- CdAlSbS [No. 160]: r2SCAN+rVV10 mean atomic volume 27.0 A^3/atom